Computed values

Zn<sub>2</sub>SeO<sub>3</sub> (No. 224) / MACE-MPA-0 (machine-learned potential) / formation energy -0.18 eV atom⁻¹
PtFeHf<sub>4</sub> (No. 124) / DFT (PBEsol) / formation energy -0.49 eV atom⁻¹